We ran hybrid DFT (HSE06) on HfTiFe3As2 in R3m, rhombohedral (1 + 1 superlattice) and found that its density is 9.737 g/cm³, its mean distance to the nearest neighbour is 2.443 Å, its lattice constant a is 4.019 Å, its lattice constant c is 19.89 Å, its mean distance from Ti to its 11 nearest neighbours is 2.589 Å and its mean distance from Hf to its 11 nearest neighbours is 2.703 Å.